Simulation summary

Task: estimate the GFN1-xTB (tight binding) result for alpha-gallium oxide (space group R-3c) (shear strain of +3% between the [0001] and [1-100] directions).
Answer: ΔE vs. the undeformed cell 0.221 meV per atom and shearing stress 0.225 GPa

Task: estimate the PBEsol result for YScIn2N4 (space group Pmmm) (+3% uniaxial strain along [001]).
Answer: ΔE vs. the undeformed cell 9.841 meV per atom and uniaxial tensile stress (negative in compression) 8.303 GPa